Calculated properties

Task: estimate the PBEsol result for β-CoAl (at the lattice parameters of CoFe).
Answer: density of states within about 0.2 eV of the Fermi energy 0.457 states/eV per atom, ⟨v_F⟩ 3.230 10⁵ m/s, polycrystalline shear modulus in the Voigt-Reuss-Hill approximation 134.8 GPa, Young's modulus (Voigt–Reuss–Hill average) 334.7 GPa, C11 350.2 GPa and C12 148.9 GPa
Experiment gives unstrained CoAl (B2, Pm-3m) a Young's modulus of 294 GPa.

Task: estimate the PW91 result for Cd7S6Se in #160 (biaxially strained by -1.5% in the (0001) plane, cell otherwise fixed).
Answer: electron effective mass 0.11 m₀

Task: estimate the PBEsol result for CaH2 in #136.
Answer: mass density 1.531 g cm⁻³, average distance from each atom to its closest neighbor 2.218 angstrom, unit-cell edge length a 5.000 angstrom, lattice parameter c 3.652 angstrom and min. NN distance for Ca 2.218 angstrom
When CaH2 (orthorhombic, Pnma) is measured, the density is 1.9 g/cm³ (calculated from unit cell).

Task: estimate the PBEsol result for Co3O4 in Fd-3m (at 8 GPa).
Answer: net spin moment 0.43 Bohr magnetons per atom

Task: estimate the PBE result for 4H-SiC (under 5 GPa pressure).
Answer: unit-cell edge length a 3.071 angstrom, lattice parameter c 10.05 angstrom, mass density 3.244 g cm⁻³, average distance from each atom to its closest neighbor 1.880 angstrom, shortest Si nearest-neighbour distance 1.879 angstrom and maximum first-shell bond length around silicon 1.890 angstrom
When SiC (4-layer polytype, P63mc) at ambient pressure is measured, the density is 3.2 g/cm³ (ceramic, sintered, mixed 4H/6H, powder with 1.69 wt% O). When SiC (4H, P63mc) at ambient pressure is measured, a = 3.073, c = 10.115 Å.

Q: What does MACE-MPA-0+D3(BJ) (machine-learned potential) give for In2AlN3 in I-4m2?
A: The cell volume per atom is 13.6 Å^3/atom.

Task: estimate the PBE result for ordered Ge0.5Si0.5O2 in #65 (under uniaxial strain of +1.5% in the [100] direction) (remark: without LO-TO splitting).
Answer: maximum zone-center phonon frequency (no LO-TO splitting) 835 cm^-1

Q: What does GFN1-xTB (tight binding) give for SnGe4Si in Imm2 (+2% biaxial strain in the (001) plane)?
A: The E(ε) − E(0) is 5.740 meV atom⁻¹ and the mean in-plane stress (negative in compression) is 1.786 GPa.